Zr5Sn3 (space group P63/mcm, No. 193) / r2SCAN+SOC / electronic DOS in a window of about ±0.4 eV centered on the Fermi energy: 0.584 states/eV per atom